First-principles data

Mo3Si (Pm-3n), free-standing 1.16 nm thick (100) film, 9 atomic layers, both faces Mo/Si-terminated, 300 K, current along the less conductive in-plane <100> axis by PBEsol on rescaled r2SCAN geometries (remark: not checked against measurements) -> conductance per unit width in the ballistic limit (Fermi energy shifted by -0.2 eV) 9.85 G₀/nm, conductance per unit width in the ballistic limit (Fermi energy shifted by -0.1 eV) 10.8 G₀/nm, conductance per unit width in the ballistic limit (Fermi energy shifted by +0.1 eV) 10.5 G₀/nm, conductance per unit width in the ballistic limit (Fermi energy shifted by +0.2 eV) 10.4 G₀/nm